Calculated properties

crystal	space group	system	functional	result
ordered Mg₀.₂₅Hg₀.₅Cd₀.₂₅Te	#121	(001) surface plane, terminated by a half layer of Hg, with 2 Te beneath, from the bulk band edges	r2SCAN+rVV10	ionization potential 5.33 eV
CsAs₂Se₃	#62	Hᵢ, growth conditions giving the lowest defect formation energy	r2SCAN+rVV10 with HSE06 band edges	defect formation energy at mid-gap 1.24 eV